Crystal; Space group; Theory; Result
Ba2ZnSi2O7; C2/c, No. 15; DFT (r2SCAN); "quadrupole coupling size (Zn) 10.9 MHz; highest NQR line (Zn) 3.07 MHz; field gradient Vzz (Si) 3.52 ×10²¹ V/m²; field gradient's asymmetry (Si) 0.63"
Ti8FeRh3; P4/mmm, No. 123; DFT (r2SCAN); "mean Bader charge (Ti) 0.83 e; mean Bader charge (Fe) -1.47 e; mean Bader charge (Rh) -1.61 e"
Sm3FeAlS7; P63; r²SCAN shifted to the HSE06 gap; "refractive index at long wavelengths 2.39; electronic permittivity 5.70; refractive index at 589 nm 2.48; birefringence at long wavelengths 0.031; birefringence at 589 nm 0.049; onset of direct absorption at 1 per μm 2.90 eV"
6H-cadmium(II) iodide; P3m1, No. 156; r²SCAN shifted to the HSE06 gap with spin–orbit coupling; "onset of direct absorption at 1 per μm 3.40 eV; calculated onset above band gap 0.49 eV; onset of direct absorption at 10 per μm 3.87 eV; direct absorption at 589 nm 0.00 per μm; efficiency of an ideal solar cell 0.5 μm thick by direct absorption 1.7 %"
La2AgSn8; P4/mmm, No. 123; DFT (r2SCAN); "field gradient Vzz (La) 3.31 ×10²¹ V/m²; field gradient's asymmetry (La) 0.00; quadrupole coupling size (La) 16.5 MHz; highest NQR line (La) 3.53 MHz; field gradient Vzz (Ag) 0.74 ×10²¹ V/m²; field gradient's asymmetry (Ag) 0.00"
MnH2C6O4S; C2/c, No. 15; r²SCAN+rVV10; "shear modulus 9.7 GPa; Young's modulus 25.7 GPa; Poisson ratio 0.32; density 2.20 g/cm³; hydrostatic bulk modulus 21.8 GPa; universal anisotropy index 7.6"
HfSiO4 (hafnium orthosilicate); I4_1/amd, No. 141; DFT (r2SCAN); "bulk over shear modulus 2.08; longitudinal sound speed 7.49 km/s; transverse sound speed 4.06 km/s; mean sound speed 4.53 km/s; Debye temperature 610 K; minimum lattice thermal conductivity 1.8 W/(m K)"
Sc3Co5B2; P4/mbm, No. 127; DFT (r2SCAN); "mean Bader charge (Sc) 1.51 e; mean Bader charge (Co) -0.68 e; mean Bader charge (B) -0.56 e"